InCdAcO4 (space group Pmc2_1, no. 26) was studied in r2SCAN, where its net magnetization equals 0.00 μB/atom.
Lu2O6Se (space group C2/c, no. 15) was studied in HSE06, where its computed minimum direct band gap equals 5.20 eV, its density ρ equals 8.12 g/cc and its decomposition energy (negative if stable) equals 58 meV/atom.
BiCaF7 (space group P2_1/m, no. 11) was studied in r2SCAN, where its computed minimum direct band gap equals 3.01 eV.
Within r2SCAN+U, AlV2O5 (space group Fdd2) is found to have a maximum magnetic moment on an individual atom of 1.14 Bohr magnetons, a saturation magnetization of 0.00 T and a ferromagnetic stabilization energy relative to the lowest competing magnetic order of -1 meV per magnetic atom.